According to DFT-r2SCAN, cleavage through a sheet of Al on Rh sites in the (111) plane of Rh (Fm-3m) (4.0 Al per nm² or 1 per 4 primitive cells of the plane, neutral cell, cut between atomic planes 2.19 Å apart, with Al on the relaxed surface after cleaving) has a Bader charge of Al of 1.72 e, a shortest Al-Rh distance of 2.658 Å and a height of Al above the outermost host atom of 0.02 Å.

According to DFT-r2SCAN, an O atom (bonded to 3 In and 1 Zn at 2.00 to 2.32 Å) in amorphous In-Ga-Zn oxide (In:Ga:Zn = 4:1:1) (defect-free, quenched sample 4) (remark: such values missed their lab check; a learned potential made the glass) has a quadrupole coupling C_Q of ¹⁷O of -2.75 MHz and a field-gradient asymmetry η of 0.47.